Computed values

[PET-OMat-S (machine-learned potential)] NbTa2N3 in Pmm2: shear modulus (Hill average) = 174.5 GPa, Young's modulus (Hill average) = 438.4 GPa